formula; symmetry; system; method; remark; result
Ga2Al3P2As3; #160; -; HSE; -; calculated Eg (direct) 2.167 eV
Mo3S3Se2Te; #8; +0.75% isotropic strain within the (001) plane; MACE-MPA-0+D3(BJ) (machine-learned potential); without LO-TO splitting; ω_max(Γ) 413 cm^-1